Calculated properties

We ran HSE on a C atom (bonded to 2 H at 1.08 to 1.10 Å and 2 Si at 1.95 to 1.98 Å; bonded to the added H; 0.7 Å into the amorphous SiO2 from the interface at the Si face (0001) of 4H-SiC) at interstitial H (charge +1; 1.1 Å into the amorphous SiO2 from the interface at the Si face (0001) of 4H-SiC) in a stack of SiO2 on the polar faces of 4H-SiC (remark: one small model of the interface) and found that its IAO partial charge on C in the ground state is -0.80 e.